First-principles data

crystal  symmetry  method  lowest optical phonon at the zone centre (negative if imaginary) [cm⁻¹]
SnSb4Se7  P-3m1  r2SCAN+rVV10  16.65